Calculated properties

Formula & Symmetry & Method & C_abs/V of a small sphere in water (400–700 nm) [μm²/μm³] & C_abs/V of a small sphere in water (700–1350 nm) [μm²/μm³] \\
\hline
EuAg₄In₈ intermetallic & I4/mmm & r2SCAN & 9.3 & 2.2 \\
Y₄InSn₃ intermetallic & Pmm2 & r2SCAN & 14 & 7.9 \\
lanthanum rhodium copper antimonide La₂RhCu₃Sb₄ & P4̄m2 & r2SCAN & 17 & 5.7 \\
La₃PdPt₂In₃ intermetallic & P6̄2m & r2SCAN & 18 & 5.4 \\
Sr2ZnGa & P4/mmm & r2SCAN & 32 & 6.6 \\
Sr₂MgCu₃Ga₄ intermetallic & P4̄m2 & r2SCAN & 30 & 4.0 \\
Nb₂Ni₃Pt₄ intermetallic & C2/m & r2SCAN & 7.8 & 3.5 \\
Sb₂Po₂S & R3̄m & r2SCAN+rVV10 & 7.0 & 1.5 \\
CaMg₃Al₂ intermetallic & C2/m & r2SCAN & 11 & 3.1 \\
Y2Pd3AuSn4 & P-4m2 & r2SCAN & 21 & 6.6 \\
La₈CuAu₂ intermetallic & C2/m & r2SCAN & 19 & 3.9 \\
HfPt₅Zn₂ intermetallic & I4/mmm & r2SCAN & 7.9 & 4.9 \\
Sr₂Ni₂Cu intermetallic & Immm & r2SCAN & 20 & 6.4 \\
Cu₃GeS₄ & I4̄2m & r2SCAN & 7.1 & 16 \\
ZrTiCr₄ intermetallic & F4̄3m & r2SCAN & 11 & 3.2 \\
Pd4Cu5 & Immm & r2SCAN & 20 & 4.5 \\
Pd₆Cu₅In intermetallic & Cmmm & r2SCAN & 20 & 4.5 \\
Ce2Ni21B6 & Fm-3m & r2SCAN & 15 & 4.2 \\
chromium manganese iron silicide CrMnFeSi & F4̄3m & r2SCAN & 6.1 & 2.6 \\
lanthanum palladium platinum germanide La₂Pd₄PtGe₃ & P4̄m2 & r2SCAN & 23 & 6.6 \\
La₂Sc₃ intermetallic & R3̄m & r2SCAN & 15 & 3.7 \\
Sc₅Zn₂Bi intermetallic & I4/mcm & r2SCAN & 20 & 6.7 \\
CaYAgAu intermetallic & F4̄3m & r2SCAN & 37 & 6.2 \\
ScTaPd14 & P4/mmm & r2SCAN & 12 & 4.7 \\
CaPdGe & P-62m & r2SCAN & 22 & 5.9 \\
Pt₁₂AgGa₃ intermetallic & P4/mmm & r2SCAN & 12 & 4.2 \\
mercury cadmium oxide HgCd₂O₃ & Imm2 & r2SCAN & 11 & 6.7 \\
YPd₂Ga intermetallic & Pnma & r2SCAN & 18 & 5.6 \\
Sc₄PdZn₂Ga intermetallic & R3̄m & r2SCAN & 17 & 8.7 \\
tantalum niobium gallium boride Ta₃NbGa₂B₂ & P3m1 & r2SCAN & 11 & 5.3 \\
Sr₁₀As₄O₃ & I4/mmm & r2SCAN+rVV10 & 3.3 & 22 \\
Co₂Pt₃ intermetallic & I4/mmm & r2SCAN & 12 & 3.2 \\